Computed values

DFT-r2SCAN run on non-crystalline In-Ga oxide of metal composition In:Ga = 3:1, O atom (bonded to 4 In; 3.39 Å from the defect) at an O vacancy holding two H (charge +2; as one H on metal and a hydroxyl; the missing O was bonded to 3 In and 1 Ga; nearest metals In at 2.1 Å, Ga at 2.2 Å, In at 2.2 Å, In at 2.5 Å and In at 3.4 Å) (remark: such values missed their lab check; a learned potential made the glass) finished: quadrupole coupling C_Q of ¹⁷O = -2.25 MHz, field-gradient asymmetry η = 0.64
DFT-r2SCAN run on Rh atom inserted into amorphous ZrO2, charge state q = +2, lowest-energy site per supercell, averaged over supercells (remark: a learned potential made the glass) finished: Bader charge of Rh = 1.00 e, net spin moment = 1 μB
rev-vdW-DF2 run on hydroxyl-terminated monoclinic HfO2(-111) with 2.3 terminal and 2.3 bridged OH per nm², band of the O-H stretch of hydrogen-bonded OH bonded to two Hf (one mode per cell) at the reacting site after the step O-H* + SiH3(NSi2H6) → O-SiH3* + disilazane, 1.3 nm² per periodic cell (remark: not checked against measurements; the product may have lower forms) finished: infrared intensity (per cell, field normal to the surface) = 28 km/mol
HSE06 ΔSCF on r2SCAN geometries run on amorphous mixed oxide of indium, gallium and zinc in the atomic proportions 5:1:3, Ga atom (neighbours O at 1.84, 1.89, 1.93 and 2.20 Å; H at 1.63 Å; nearest metal Zn at 2.89 Å; 1.63 Å from the defect) at an O vacancy holding two H (charge 0; as two H on metals; the missing O was bonded to 2 In, 1 Ga and 1 Zn; nearest metals Zn at 2.1 Å, Ga at 2.1 Å, In at 2.2 Å, In at 2.3 Å and In at 3.4 Å) (remark: not checked against measurements; a learned potential made the glass) finished: core-level Ga 2p binding-energy shift (relative to its element's mean in the defect-free film) = -0.32 eV
PBEsol on rescaled r2SCAN geometries run on WC in P-6m2, no. 187, Br_i center, kick-out configuration with Br on the C site, in equilibrium with 1 bar Br2, provided no compound precipitates (remark: not checked against measurements; the small cell strains the interstitial, raising its energy) finished: log10 of the solubility in Br atoms per host atom (100 °C) = -144.5, log10 of the solubility in Br atoms per host atom (400 °C) = -82.3, log10 of the solubility in Br atoms per host atom (800 °C) = -53.4
rev-vdW-DF2 run on hydroxylated α-cristobalite SiO2(101) (single silanols, 4.9 OH/nm²), band of the Hf-O stretch of OH bonded to Hf (one mode per cell) at the reacting site after the step O-Hf(NEtMe)(OH)2* + H2O → O-Hf(OH)3* + HNEtMe (earlier: Hf(NEtMe)4 binds at O-H and loses NEtMe as HNEtMe, then H2O replaces the grafted group's NEtMe with OH, releasing HNEtMe (twice)), 1.6 nm² per periodic cell (remark: not checked against measurements; the product may have lower forms) finished: infrared intensity (per cell, field normal to the surface) = 88 km/mol
DFT-r2SCAN run on amorphous In-Ga-Zn oxide (In:Ga:Zn = 4:1:1), O atom (bonded to 2 In and 1 Ga; 2.95 Å from the defect) at interstitial H (charge -1; as H on metal; nearest metals Zn at 1.8 Å, In at 1.8 Å, Zn at 3.2 Å, Ga at 3.4 Å and Ga at 3.7 Å) (remark: not checked against measurements; a learned potential made the glass; usually not the lowest form at this charge; includes a lasting rearrangement of the glass; without the cell's charged background, about 0.2 eV higher per unit of positive charge; with the core hole its sign may differ) finished: initial-state O 1s binding-energy shift (relative to its element's mean in the defect-free film) = 0.14 eV, initial-state O 1s binding-energy shift (relative to the same atom without the defect) = 0.06 eV
harmonic transition-state theory on optB88-vdW//rev-vdW-DF2 run on reaction Ni(CO)4* → Ni(CO)3* + CO* on Ni-terminated δ-Ni2Si(100) (axes b < a < c) (remark: the same calculation in rev-vdW-DF2 missed its lab check on barriers; it probably has a faster way to split; no saddle, as the path falls straight to the products) finished: log10 of the forward rate constant in s⁻¹ (200 °C) = 9.9, log10 of the forward rate constant in s⁻¹ (300 °C) = 10.2, log10 of the forward rate constant in s⁻¹ (400 °C) = 10.5, log10 of the backward rate constant in s⁻¹ (300 °C, per site at unit coverages) = -4.7, log10 of the reaction probability per collision from the gas (300 °C) = 0.0
DFT-r2SCAN run on non-crystalline In-Ga oxide of metal composition In:Ga = 1:5, Ga atom (bonded to 5 O; 2.48 Å from the defect) at interstitial H (charge -1; as a hydroxyl; nearest metals Ga at 2.5 Å, Ga at 2.5 Å, Ga at 2.6 Å, Ga at 2.6 Å and Ga at 2.9 Å) (remark: not checked against measurements; a learned potential made the glass; metals trap two of the electrons, and in HSE06 such forms are almost never as stable as charge +1; includes a lasting rearrangement of the glass; without the cell's charged background, about 0.2 eV higher per unit of positive charge; with the core hole its sign may differ) finished: initial-state Ga 1s binding-energy shift (relative to its element's mean in the defect-free film) = 0.17 eV, initial-state Ga 1s binding-energy shift (relative to the same atom without the defect) = -0.04 eV
HSE06 ΔSCF on r2SCAN+rVV10 geometries run on monoclinic ZrO2(-111) hydroxylated to 4.5 bridged OH groups/nm², Cl atom (bonded to Si) of intact adsorbed SiH2Cl2, θ = 0.75 nm⁻² (remark: not checked against measurements; at best metastable, as a reacted form is lower; a bond of the surface opens) finished: core-level Cl 2p3/2 binding-energy shift (relative to Cl bonded to Si in gaseous SiH2Cl2) = -3.53 eV
r2SCAN molecular dynamics run on monolayer of MoS2 with S replaced by O at 0.7 per nm², recoil ejection of MoO from the surface, 19.47 eV recoil along the outward surface normal applied to MoO as a unit, bridging ligands included, 5 Mo-S and 2 O-Mo surface bonds, Mo 1.63 Å beneath the topmost atom, 1.40 nm² supercell, T = 0 K, single MD trajectory finished: magnetic moment within the MoO's atomic spheres (at 98.91 fs) = 1.59 μB, magnetic moment within the MoO's atomic spheres (at 118.22 fs) = 1.72 μB, magnetic moment within the MoO's atomic spheres (at 140.23 fs) = 2.37 μB, magnetic moment within the MoO's atomic spheres (at 166.65 fs) = 2.66 μB, magnetic moment within the MoO's atomic spheres (at 199.31 fs) = 2.88 μB, magnetic moment within the MoO's atomic spheres (at 238.52 fs) = 2.88 μB
collision-limit rate theory on CCSD(T)//ωB97X-D3(BJ) run on bimolecular gas-phase exchange TaH2Cl3 + AlH3 → TaH3Cl2 + AlH2Cl (remark: not checked against measurements; no saddle was found, and the real rate may be far lower; the pair may be trapped as a complex) finished: log10 of an upper bound on the rate constant in cm³ molecule⁻¹ s⁻¹ (100 °C, high-pressure limit) = -9.4, log10 of an upper bound on the rate constant in cm³ molecule⁻¹ s⁻¹ (200 °C, high-pressure limit) = -9.3, log10 of an upper bound on the rate constant in cm³ molecule⁻¹ s⁻¹ (300 °C, high-pressure limit) = -9.3, log10 of an upper bound on the rate constant in cm³ molecule⁻¹ s⁻¹ (400 °C, high-pressure limit) = -9.2
HSE06-D3(BJ)//r2SCAN+rVV10 run on (0001)-oriented GaN with −3.0% in-plane lattice strain and an otherwise H-covered surface, reaction NH3(g) + CH3* → NH2* + CH4(g) (exchange with a surface group; the molecule's H atom bonds to the surface group's C atom, and the rest of the molecule stays on the surface) at a surface Ga atom, fractional H surface coverage 0.75, Ga-H at a neighbouring site, slab supercell with 0.99 nm² surface area per side (remark: not checked against measurements; includes a rearrangement after desorption) finished: desorption energy of the gaseous product = -0.22 eV
r2SCAN ΔSCF on r2SCAN+rVV10 geometries run on hydroxyl-terminated bixbyite Y2O3(111) with 3.1 bridging OH groups per square nanometer, Cl atom (in Cl3Ti; bonded to Ti, and to 2 Y of the surface; one of 2 alike) of the adsorbed product of the step O-H* + TiCl4 → O-TiCl3* + HCl, θ = 0.52 nm⁻² (remark: its lab check passed, but had no case like this; the product may have lower forms) finished: core-level Cl 2p3/2 binding energy (from the vacuum level of the adsorbate-free surface, calibrated to one measured line) = 202.72 eV
DFT-PBEsol run on cluster of 5 Nb atoms on a single layer of 1T-HfS2, without surface reaction (remark: the same calculation in r2SCAN+rVV10 missed its lab check) finished: energy of the heaped or upright form less the flat-lying form = -0.49 eV
DFT-r2SCAN run on amorphous mixed oxide of indium, gallium and zinc in the atomic proportions 1:1:2, Zn atom (bonded to 4 O; 3.94 Å from the defect) at an O vacancy (charge 0; the missing O was bonded to 2 In and 1 Ga; nearest metals Ga at 1.5 Å, In at 1.7 Å, In at 2.2 Å, Ga at 3.3 Å and Ga at 3.5 Å) (remark: such values missed their lab check; a learned potential made the glass) finished: quadrupole coupling C_Q of ⁶⁷Zn = 19.1 MHz, field-gradient asymmetry η = 0.58
ωB97X-D3(BJ) run on transition state of the gas-phase ligand exchange Ir(Me-amd)(CO)2 + SiH3N(CH3)2 → Ir(N(CH3)2)(CO)2 + SiH3N(C(CH3)(NCH3))(CH3), singlet path, step 1 of 2; Me-amd: N,N'-dimethylacetamidinate finished: Si-N distance (bond that the reaction forms) = 2.71 Å, Si-N Mayer bond order (bond that the reaction forms) = 0.09
DFT-r2SCAN run on cubic diamond (C), (Sn_C–Al_C) defect complex, ground-state configuration in each charge state (remark: the pair may not be bound) finished: lowest principal value of the elastic dipole (positive if it expands the crystal) (charge -1, Fermi level at the valence band top) = 53.1 eV, middle principal value of the elastic dipole (positive if it expands the crystal) (charge -1, Fermi level at the valence band top) = 73.6 eV, highest principal value of the elastic dipole (positive if it expands the crystal) (charge -1, Fermi level at the valence band top) = 86.0 eV
HSE06 on r2SCAN geometries run on amorphous mixed oxide of indium, gallium and zinc in the atomic proportions 1:4:1, O atom (bonded to 3 Ga at 1.87 to 1.99 Å), pristine, quenched model 4 (remark: such values missed their lab check; a learned potential made the glass) finished: quadrupole coupling C_Q of ¹⁷O = 4.82 MHz
DFT-r2SCAN run on N vacancy plus O close to the interface between Si3N4 and a polar face of GaN, interface 1 (Si3N4 on Ga-polar GaN(0001)), 3.9 Å into the GaN (remark: one site in one model; not checked against measurements) finished: binding energy (positive if bound) relative to a free O atom (charge +1 before and after) = 8.15 eV, binding energy (positive if bound) relative to a free O atom (Fermi level at the VBM of GaN) = 8.15 eV, binding energy (positive if bound) relative to a free O atom (Fermi level at mid-gap of GaN) = 8.15 eV, binding energy (positive if bound) relative to a free O atom (Fermi level at the CBM of GaN) = 7.95 eV
transition-state theory on RPBE//r2SCAN+rVV10 run on (111) surface of germanium with every outermost atom terminated by a single hydrogen atom, etch step (*Ge)GeH(OH)2 + HCl(g) → *GeH + GeHCl(OH)2(g) (HCl breaking the last Ge-Ge back bond), A_cell = 1.25 nm² (remark: r2SCAN+rVV10 missed its lab check on barriers) finished: log10 of the rate of crossing the barrier in s⁻¹ (from the gas at 1 Torr, per free site, 25 °C) = -23.5, log10 of the rate of crossing the barrier in s⁻¹ (from the gas at 1 Torr, per free site, 250 °C) = -12.4, log10 of the rate of crossing the barrier in s⁻¹ (from the gas at 1 Torr, per free site, 600 °C) = -6.5
PBE0-D3(BJ) on r2SCAN+rVV10 geometries run on La2Si2O7 (amorphous), reaction Si-O + H2 → Si-H + H-O of one molecule with one Si-O bond, at one 1.59 Å bond between the attacked Si (bonded to 4 O) and the leaving O (bonded to 1 Si and 2 La, at 94° and 114° to the bond), selected for its low transition state (remark: not checked against measurements; a learned potential made the glass; the search is unsure in glasses with a metal) finished: energy of the molecule beside the bond before it reacts (relative to the free gas and the empty glass) = -0.11 eV
DFT-HSE06 run on amorphous HfO2/amorphous Al2O3 heterostructure, O atom (bonded to 3 Al at 1.77 to 1.84 Å; 3.4 Å from the defect's centre; 4.7 Å into the amorphous Al2O3 from the other interface) at an O vacancy (charge +2; 5.1 Å into the amorphous Al2O3 from the interface) in a stack (remark: one small model of the interface; includes a wider rearrangement of the stack) finished: intrinsic-atomic-orbital (IAO) charge of O (ground state) = -0.89 e
r2SCAN ΔSCF on r2SCAN+rVV10 geometries run on bare Pt(111), surface Pt atom (bonded to 9 Pt, and to O of the adsorbate; 0.1 Å above the adsorbate-free surface's top heavy atom; one of 3 alike) beside reacted H2O2 (split into 2 × OH (on Pt)), coverage 0.94 per nm² (remark: other products may be lower) finished: core-level Pt 4f7/2 binding energy (from the Fermi level, calibrated to one measured line) = 71.22 eV, core-level Pt 4f7/2 binding-energy shift (relative to the substrate's own line) = 0.16 eV, initial-state part of the Pt 4f7/2 shift (relative to the substrate's own line) = 0.04 eV, final-state (screening) part of the Pt 4f7/2 shift (relative to the substrate's own line) = 0.12 eV